Calculated properties

1. zinc-blende SiGe [F-43m]: optB88-vdW calculated band gap Eg 0.69 eV [observed: Si0.5Ge0.5 (alloy, amorphous): optical gap = 1.45 eV (film, hydrogenated a-Si,Ge:H, about 50 at.% Ge, glow discharge, Tauc plot)]
2. Sr2RuSnO6 [I4/m], +1% uniaxial strain along [001]: DFT-PBEsol V/N 12.7 Å3/atom